Simulation summary

Q: What does hybrid DFT (HSE06) give for 4H-zinc(II) sulfide (+0.5% (11-20) biaxial strain)?
A: The theoretical bandgap is 3.3 eV.
In the lab, unstrained ZnS (4H, P63mc) shows a band gap of 3.85 eV.

Q: What does hybrid DFT (HSE06) give for La2YBiTe2 (No. 44) (-2.4% [001] uniaxial strain)?
A: The theoretical bandgap is 0.0 eV.

Task: estimate the hybrid DFT (HSE06) result for SnCd4Se4Te (R3m) (+2.4% biaxial strain in the (0001) plane).
Answer: theoretical bandgap 0.0 eV

Q: What does DFT (LDA) give for W2Mo2S5Te3 (P3m1) (-2.4% uniaxial strain along [11-20])?
A: The theoretical bandgap is 0.2 eV.

Task: estimate the vdW-DF2 result for MnFe3Al2 (No. 65) (P = 4 GPa).
Answer: theoretical bandgap 0.0 eV

Q: What does SCAN+rVV10 give for MgCd2Hg2Te5 (No. 44) ((001) biaxial strain, ε_∥ = +4.5%, ε_⊥ = 0)?
A: The theoretical bandgap is 0.2 eV.

Q: What does WC give for LiAgC2 (No. 187)?
A: The theoretical bandgap is 1.1 eV.

Q: What does GLLB-SC give for K4Li2AlGaP4 (I222)?
A: The theoretical bandgap is 3.2 eV.

Q: What does DFT-PBEsol give for Sr5CaMg4 (P4/mmm)?
A: The theoretical bandgap is 0.0 eV.

Task: estimate the M06-SX result for Pb4Cd2TeSSe4 (No. 5) (-0.8% (100) biaxial strain).
Answer: theoretical bandgap 0.8 eV

Q: What does WC give for ZnAl2SnO6 (No. 146) (ordered R3 structure with 100% unlike-atom pairs)?
A: The theoretical bandgap is 2.8 eV.

Task: estimate the TASK result for PbZnS2O8 (No. 147).
Answer: theoretical bandgap 6.6 eV

Q: What does hybrid DFT (HSE06) give for Al8P4As3Sb (P3m1)?
A: The theoretical bandgap is 0.9 eV.

Task: estimate the DFT (LDA) result for boron carbide (B13C2).
Answer: theoretical bandgap 0.0 eV

Task: estimate the r²SCAN+rVV10 result for Mn5Os (No. 38).
Answer: theoretical bandgap 0.0 eV

Q: What does DFT (r2SCAN) give for FePd4Ni4 (No. 139) ((110) biaxial strain, ε_∥ = +3%, ε_⊥ = 0)?
A: The theoretical bandgap is 0.0 eV.